Computed values

## Ba2BiTaO6 (barium bismuth tantalum oxide) (R-3)
PBEsol results
CBM effective mass: 0.48 m0

## thallium bismuth disulfide (R-3m)
r2SCAN results
lowest zone-centre optic mode frequency (negative when imaginary): 38.94 1/cm

## HfZrNbN3 (hafnium zirconium niobium nitride) (Imm2), -1% uniaxial strain along [100]
LDA results
electronic density of states near the Fermi level (within about 0.2 eV): 0.324 states/eV per atom

## Zn2SeTe (R3m), +1.5% biaxial strain in the (0001) plane, other dimensions held
Stillinger-Weber (force field) results
strain energy: 6.441 meV per atom
average in-plane stress (tensile positive): 2.542 GPa

## Nb3TiO8 (P-43m)
rSCAN results
remark: doubtful: it includes the strain energy of another functional's geometry
enthalpy of formation: -2.7 eV/atom

## W-Mo compound WMo (R-3m)
revTPSS results
remark: doubtful: it includes the strain energy of another functional's geometry
energy difference ΔE with respect to the Cmmm ordered configuration: -0.695 meV per atom

## bismuth selenide chloride (Pnma)
LDA results
enthalpy of formation: -0.9 eV/atom

## HfWO5 (hafnium tungsten oxide) (I4mm)
PET-OMAD-S (machine-learned potential) results
atomic volume: 19 Å³/atom

## ThIrPb (P-62m)
PET-OMat-S (machine-learned potential) results
lowest zone-centre optic mode frequency (negative when imaginary): 50.52 1/cm

## Bi3AlO6 (bismuth aluminum oxide) (R3), +3% biaxial strain in the (0001) plane
PET-OMAD-S+D3(BJ) (machine-learned potential) results
strain energy: 15.04 meV per atom
average in-plane stress (tensile positive): 6.457 GPa

## Zr4SeTe7 (P3m1)
r2SCAN results
remark: doubtful: it includes the strain energy of another functional's geometry
enthalpy of formation: -1.0 eV/atom

## LuH3O3 (P63)
TPSS results
remark: doubtful: the cell may not be fully relaxed
CBM effective mass: 0.46 m0